{"compound": "triclinic CsLi4O8Rb3Si2", "space_group": "P1", "method": "MS-PBEl", "remark": "doubtful: it includes the strain energy of another functional's geometry", "excess enthalpy over a mechanical mixture of P-1 Rb2Li2SiO4 and P-1 Cs2Li2SiO4 [meV per atom]": 0.379}